DFT results

- trigonal palladium(II) metaarsenate (PdAs₂O₆) (space group No. 162), (11-20) face, 4.9 Å thick: GGA-PBEsol ionization energy 7.4 eV
- tetragonal GeMn₂Se₄ (1 0 1) (space group No. 121), 10.1 Å thick: HSE (remark: not the ground state; doubtful: this k-mesh is coarse for a metal) ionization energy 6.2 eV
- InGa3Se3S, Fe substituting for Ga (next to 1 In, 1 S and 2 Se) in a sheet, 1 in 12: r2SCAN+rVV10 ionization energy 5.5 eV
- tetragonal BrCl₃Cs₂Sn (1 0 0) (space group No. 107), 5.5 Å thick: HISS+SOC ionization energy 5.6 eV
- Bi₂F₈Ni, Pb-for-Bi substitution in a sheet, 1 in every 6 substituted: HSE (remark: not the ground state) ionization energy 8.4 eV
- monoclinic AgS₂Y (1 1 0) (space group No. 12), 11.5 Å thick: HISS+SOC ionization energy 6.3 eV
- CdSn4Se5 (space group I4/m), (100) surface, 9.3 Å film: r²SCAN ionization energy 4.6 eV
- monoclinic Ba₂GeO₂Te₂ (0 1 0) (space group No. 11), 15.9 Å thick: HSE03 ionization energy 5.1 eV
- PbCdSnTe3 (space group Imm2), (010) surface, 6.3 Å film: r²SCAN ionization energy 4.4 eV
- monoclinic GaO₅SrTa (1 1 0) (space group No. 15), 10.4 Å thick: vdW-DF-cx ionization energy 5.9 eV
- germanium(II) sulfide (GeS), two-dimensional structure: LDA (remark: doubtful) ionization energy 6.7 eV
- Sc2PBi (space group P63/mmc), (11-20) surface, 3.8 Å film: GGA-PBEsol ionization energy 5.1 eV
- tetragonal indium orthoarsenate (InAsO₄) (space group No. 141), (1 0 0) face, 10.3 Å thick: r²SCAN ionization energy 8.2 eV
- hexagonal H₃LaO₃ (0001), 9.5 Å thick: HSE ionization energy 6.4 eV
- GaAlTe3 (space group Cc), (010) surface, 18.9 Å film: GGA-PBEsol ionization energy 5.0 eV
- tetragonal lanthanum orthotantalate (LaTaO₄) (space group No. 88), (0 0 1) face, 8.6 Å thick: GGA-PBEsol ionization energy 6.8 eV
- orthorhombic AlInS₂Se (space group No. 36), two-dimensional structure, 1 ML: r2SCAN+D3(BJ) ionization energy 7.0 eV
- SrPbSe2 (space group P4/mmm), (110) surface, 18.4 Å film: r2SCAN+SOC ionization energy 4.4 eV
- BGaNP, In-for-Ga substitution in a sheet, 1 in every 8 substituted: HISS ionization energy 6.2 eV
- tetragonal Bi₂F₂OSr₂Ti₂ (1 0 0) (space group No. 139), 4.1 Å thick: HSE (remark: doubtful: this k-mesh is coarse for a metal) ionization energy 3.5 eV
- HfSSe₃Sn, neutral S-on-Sn antisite defect in a sheet, 24-atom supercell: r²SCAN (remark: doubtful) ionization energy 6.3 eV
- TiSnPtSe6 (space group P312), sheet, 4 layers: rVV10 ionization energy 5.8 eV
- tetragonal Pb₄SnTe₅ (1 0 0) (space group No. 139), 4.5 Å thick: r²SCAN ionization energy 4.7 eV
- monoclinic F₄NbOTl (1 0 0) (space group No. 5), 9.3 Å thick: GGA-PBEsol ionization energy 8.0 eV
- As₂Ge₂Sr, neutral Sr-site vacancy in a sheet, 35-atom supercell: HSE ionization energy 5.0 eV
- Sc2Ge2Te5 (space group Cm), (010) surface, 11.7 Å film: optPBE-vdW ionization energy 5.2 eV
- rhombohedral Ca₂LuO₆Sb (11-20) (space group No. 148), 11.4 Å thick: PBEsol+D3 ionization energy 5.6 eV
- common salt (NaCl), (0 0 1) face, 11.2 Å thick: MS2 ionization energy 6.9 eV; vs experimental value: NaCl (Fm-3m): ionisation energy 9 eV
- monoclinic GaN₄ScY₂ (0 1 0) (space group No. 12), 8.1 Å thick: HSE ionization energy 3.9 eV
- tetragonal Al₄GaN₂P₃ (1 0 0) (space group No. 119), 7.2 Å thick: HISS ionization energy 5.4 eV
- tetragonal AgCl₅K₄ (1 0 0) (space group No. 79), 14.3 Å thick: sX-LDA ionization energy 6.6 eV
- Cd₂MgS₃, thin (10-10)-oriented layer, ~10 Å slab cut parallel to the {211} planes of the cubic parent structure: mTASK ionization energy 5.0 eV